Calculated properties

| Crystal | Symmetry | Case | Method | Bulk modulus B [GPa] | measured |
|---|---|---|---|---|---|
| wurtzite GaBi | P63mc | - | DFT (PBEsol) | 42 | - |
| CrHfN2 | P4/mmm, no. 123 | - | DFT (PBE) | 239 | - |
| zinc-blende BP | - | - | LAK | 168 | bulk modulus = 174 GPa (diamond-like) |
| Hf3Sn3N8 | R3 | - | DFT (PBEsol) | 112 | - |
| Ta3Nb2P5 | Cm, no. 8 | - | MACE-MPA-0 (machine-learned potential) | 190 | - |
| Mg3CdZn2O6 | Cm, no. 8 | - | MACE-MPA-0 (machine-learned potential) | 112 | - |
| CrAlHfN3 | I4mm, no. 107 | - | MACE-MPA-0 (machine-learned potential) | 237 | - |
| GaP | R-3m | - | rSCAN | 84 | GaP (zincblende, F-43m): bulk modulus = 88.7 GPa |
| SnSi13 | R3, no. 146 | in the GeSi13 lattice | GFN1-xTB (tight binding) | 93 | - |
| CdZn5O6 | P3m1, no. 156 | in the MgZn5O6 lattice | DFT (PBEsol) | 168 | - |
| zinc-blende CdTe | F-43m | on the lattice of HgTe | DFT (r2SCAN) | 39 | unstrained CdTe (zincblende, F-43m): bulk modulus = 42 GPa |
| HfTiCl8 | P2 | - | SevenNet-l3i5+D3(BJ) (machine-learned potential) | 14 | - |